Within BEEF-vdW, MnCu₂ (Pnma) (on the lattice of MnPt2) is found to have an electronic density of states near the Fermi level (within about 0.4 eV) of 0.640 states/eV per atom and a largest atomic spin magnetic moment of 3.790 μ_B.
ordered KTa₀.₅Nb₀.₅O₃ (Cm) was studied in MACE-MPA-0 (machine-learned potential), where its V/N equals 13 Å^3/atom.
Pt₇Al (Fm3̄m) (+2% uniaxial strain along [111]) was studied in DFT-PBEsol, where its computed energy band gap equals 0.0 eV.
Within PET-MAD-S 1.6+D3(BJ) (machine-learned potential), C₂₆H₁₀F₄S₄ (P2₁/c) (remark: without LO-TO splitting) is found to have a highest Γ-point phonon frequency of 3210 1/cm.
Within HISS+SOC, SbTe3 (Cmcm) is found to have an electronic density of states near the Fermi level (within about 0.2 eV) of 0.341 states/eV per atom.
Within rev-vdW-DF2, NiAgMn₃ (Cm) is found to have a magnetic moment of 2.2 μ_B/atom.
Pb4SSe2Te (F222) (-1.5% biaxial strain in the (110) plane) was studied in GFN1-xTB (tight binding), where its V/N equals 26 Å^3/atom.
AlS₂ (P1̄) (on the lattice of GaS2) was studied in BEEF-vdW, where its computed energy band gap equals 1.6 eV.
Within DFT-PBEsol, ordered Ge₀.₄Si₀.₆ (Imma) (-1% biaxial strain in the (010) plane) is found to have a strain energy per atom of 2.597 meV per atom and a ⟨σ∥⟩ (tension positive) of -1.929 GPa.
Within PET-OMAD-S (machine-learned potential), CrSi (P2₁3) (-1.5% biaxial strain in the (111) plane) is found to have a strain energy per atom of 6.978 meV per atom and a ⟨σ∥⟩ (tension positive) of -6.535 GPa.
Within rVV10, MoReS₂Te₂ (Cm) (+1.2% shear strain between [001] and [010]) is found to have an electronic density of states near the Fermi level (within about 0.4 eV) of 0.304 states/eV per atom, a strain energy per atom of 0.563 meV per atom and a σ_shear of 0.670 GPa.
Sr₃Nb₂TiO₉ (P3̄m1) was studied in MACE-MPA-0 (machine-learned potential), where its bulk elastic modulus equals 170 GPa.